- tetragonal Rb4IO5 (space group I4): r²SCAN energy above hull 63 meV/atom, cohesive energy 3.07 eV/atom, density 4.47 g/cm³, formation energy with spin-orbit coupling -1.221 eV/atom
- LuAg(CO3)2 (space group C2/c): r²SCAN energy above hull 0.0 meV/atom, cohesive energy 5.87 eV/atom, density 5.64 g/cm³